First-principles data

orthorhombic AcBa<sub>2</sub>O<sub>5</sub>Tl (#36) by r²SCAN → average Bader volume of Tl 21.2 Å^3, average Bader volume of Ba 24.9 Å^3, average Bader volume of Ac 22.5 Å^3, average Bader volume of O 16.8 Å^3
tetragonal Ir<sub>9</sub>Ti<sub>2</sub>Zn (#123) by r²SCAN → wavelength at the reflectance minimum 690 nm, R at the reflectance dip 57 %
orthorhombic Ca<sub>2</sub>N<sub>5</sub>TaW (#36) by r²SCAN → enthalpy of formation -1.15 eV per atom
tetragonal Ni<sub>4</sub>Sn<sub>3</sub>Y<sub>2</sub>Zn (#115) by r²SCAN → average Bader volume of Y 16.3 Å^3, average Bader volume of Ni 16.7 Å^3, average Bader volume of Zn 15.9 Å^3, average Bader volume of Sn 22.6 Å^3
monoclinic Sc<sub>3</sub>Sn<sub>4</sub>Y<sub>2</sub> (#14) by r²SCAN → plasma frequency ω<sub>p</sub> 1.98 eV, r.m.s. Fermi speed 2.88 ×10⁵ m/s, ρλ 37.7 ×10⁻¹⁶ Ω m², minimum unscreened plasma frequency 1.35 eV, ħω_p (max) 2.26 eV, product of bulk resistivity and mean free path (ρ<sub>0λ</sub>) along the optimal axis 29.8 ×10⁻¹⁶ Ω m²
monoclinic Cl<sub>4</sub>F<sub>2</sub>Rb<sub>2</sub>Ti (#12) by HSE06 → calculated E<sub>g</sub> (direct) 3.54 eV, calculated band gap with SOC 3.50 eV
tetragonal CdIn<sub>4</sub>MnSe<sub>8</sub> (#81) by r²SCAN+rVV10 → maximum integrated spin magnetization within an atomic sphere 4.29 μ_B
orthorhombic AlFe<sub>2</sub> (#63) by r²SCAN → unscreened plasma energy of the conduction electrons 5.33 eV, minimum principal-axis bare plasma energy ħω_p,min 5.01 eV, lowest bulk plasmon energy 18.30 eV, LSPR quality factor −ε′/ε″ (λ = 633 nm) 0.26, solar absorptance α<sub>s</sub> (opaque) 37 %, T<sub>vis</sub> of a 10 nm film 32 %